Sc4TiMnNi6 (P-3m1) | BEEF-vdW | total magnetic moment per atom 0.27 Bohr magnetons per atom